Compound	Case	Method	Remark	Result
amorphous SiO2 with 4.1 OH per nm²	reaction [C8H17O3P]H* + Hf(NMe2)4 → [C8H17O3P]Hf(NMe2)3* + HNMe2 (Hf(NMe2)4 = tetrakis(dimethylamido)hafnium) at a full inhibitor layer of octylphosphonic acid (bound by OctPO3H2 + OH* → PC8H18O3* + H2O; 4.1 per nm²), 1.45 nm² cell	optB88-vdW//r2SCAN+rVV10	not checked against measurements; a product has no bond to the surface, and might desorb; one patch of a glass that a learned potential made; other bonds change too; the slab has a lower form	net reaction energy with reactants and products at infinite separation -0.92 eV
a-HfO2 (6.7 OH/nm²)	reaction HfCl4 → HfCl3* + Cl* at a full inhibitor layer of imidazole (bound by imidazole + OH* → C3H3N2* + H2O; 3.3 per nm²), in-plane cell area 1.19 nm²	rev-vdW-DF2//r2SCAN+rVV10	not checked against measurements; one patch of a glass that a learned potential made	reaction energy before product desorption, relative to the separated reactants -1.47 eV
TiN(111), with a full layer of O in the places of the next N, and H on one O in three, carrying the product of O-H* + RuCpEt(CO)2 → O-RuEt(CO)2* + CpH	reaction RuEt(CO)2* + H2 → RuH(CO)2* + C2H6, in-plane cell area 0.93 nm²	RPBE//r2SCAN+rVV10	not checked against measurements; the precursor's own reaction is doubtful	reaction energy before product desorption, relative to the separated reactants 0.96 eV; net reaction energy with reactants and products at infinite separation 0.42 eV; ΔE_des (gaseous product) -0.54 eV